compound & case & method & remark & energy of the transition state less that on the clean surface, both relative to the gas [eV] \\
\hline
elementary step H2O* → OH* + H* on the Ru(0001) surface precovered by 1.9 chd nm⁻² & 1.59 nm² cell, chd: 1,3-cyclohexadiene & rev-vdW-DF2 & this method missed its lab check on clean surfaces' barriers; the clean surface's cell may differ in width & -0.11 \\